First-principles data

| Compound | Symmetry | Functional | Result |
|---|---|---|---|
| Rb3Pt2Hg7 | I4/mmm | r2SCAN+rVV10 | elongation of the equilibrium shape 1; flatness of the equilibrium shape 1.948; share of the equilibrium shape on its main form of face 48 %; mean surface energy of the equilibrium shape 0.38 J/m²; formation energy of a 5 nm particle -0.131 eV per atom; sphericity of the equilibrium shape 0.84 |
| La5Ir2O12 | C2/m | DFT (r2SCAN) | elongation of the equilibrium shape 1.095; flatness of the equilibrium shape 1.3; share of the equilibrium shape on its main form of face 45 %; mean surface energy of the equilibrium shape 0.99 J/m²; formation energy of a 5 nm particle -2.682 eV per atom; sphericity of the equilibrium shape 0.90 |
| MnGaGe | P4/nmm | r2SCAN+rVV10 | elongation of the equilibrium shape 1.08; flatness of the equilibrium shape 1; mean surface energy of the equilibrium shape 1.268 J/m²; formation energy of a 5 nm particle 0.021 eV per atom; sphericity of the equilibrium shape 0.94 |
| ScTaGe | P4/nmm | r2SCAN+rVV10 | elongation of the equilibrium shape 1; flatness of the equilibrium shape 1.489; share of the equilibrium shape on its main form of face 33 %; mean surface energy of the equilibrium shape 1.86 J/m²; formation energy of a 5 nm particle -0.394 eV per atom; sphericity of the equilibrium shape 0.91 |